Within PBEsol ΔSCF on r2SCAN+rVV10 geometries, a surface Hf atom (bonded to 6 O, and to Cl of the adsorbate; 1.1 Å below the adsorbate-free surface's top heavy atom) beside the adsorbed product of the step O-H* + Si2Cl6 → O-Si(SiCl3)Cl2* + HCl (SiCl3 = trichlorosilyl) on hydroxylated m-HfO$_{2}$(001) at a bridging OH coverage of 7.6 nm⁻² (adsorbate coverage of 0.95 per nm²) (remark: its lab check passed, but had no case like this; its calibration, in a metal, may not carry over; the product may have lower forms; less sure for a transition metal in a compound) is found to have a Hf 4f7/2 BE (vs. E$_{vac}$ of the adsorbate-free surface, one-point calibration to experiment) of 20.90 eV.